First-principles data

Formula; Theory; Remark; Reaction energy (each species adsorbed separately) [eV]
conversion of adsorbed CH2CHCHCH and adsorbed oxygen into adsorbed CH2CHCHC and adsorbed OH on Ru(10-11); RPBE//rev-vdW-DF2; not checked against measurements; -0.01
bond scission of adsorbed MoO(OH)F2 that gives MoO2F2* and H* on molybdenum (110); RPBE//rev-vdW-DF2; this method puts whole depositions too far uphill; -0.97